DFT results

Within r2SCAN+rVV10 with HSE06 band edges, a vacancy on the F sublattice in triclinic C$_{20}$H$_{10}$BF$_{2}$N$_{3}$S$_{4}$ (P-1) (crystallographic site 2i, (x, y, z) = (0.4, 0.78, 0.13)) (remark: further charges may be stable) is found to have a number of unpaired electrons per defect of charge +1 of 0.00 and a number of unpaired electrons per defect of charge 0 of 1.

Within r2SCAN with HSE06 band edges, antisite C on the Si sublattice in monoclinic Ho$_{2}$Si$_{4}$CN$_{6}$ (P2$_{1}$/c) (atomic position 4e: 0.5, 0.52, 0.25) is found to have a zero-phonon line for electron capture in charge state +2 of 3.34 eV, a reorganization energy for electron capture by the q = +2 defect of 2.62 eV, an average vibrational quantum for electron capture by a centre of charge +2 of 34 meV, a S (Huang–Rhys, lower bound) for e⁻ capture at q = +2 of 77.5 and a classical energy barrier to non-radiative electron capture by the defect in charge state +2 of 0.05 eV.

Within HSE06, the (0 1 0) facet of orthorhombic strontium thioaluminate (SrAl$_{2}$S$_{4}$) (Fddd) (outermost layer half a plane of Sr, subsurface S, from the bulk band edges) is found to have an electron affinity of 1.84 eV.

Within r2SCAN, the (001) surface of LaAg2Si2 (I4/mmm) (ending in half a plane of Ag over Si) is found to have an average surface stress (f$_{xx}$ + f$_{yy}$)/2 (positive in tension) of -0.2 N/m.